Computed values

Tl2SBr2Cl4 (space group I4/mmm) was studied in optPBE-vdW (remark: doubtful: the cell and its end members may not have kept one structure), where its ΔE_mix vs. Fm-3m Tl2SCl6 and Fm-3m Tl2SBr6 equals 1.668 meV/atom.

Tl2SBr5Cl (space group I4mm) was studied in PET-OMAD-S (machine-learned potential) (remark: doubtful: the cell and its end members may not have kept one structure), where its ΔE_mix vs. Fm-3m Tl2SCl6 and Fm-3m Tl2SBr6 equals 2.429 meV/atom.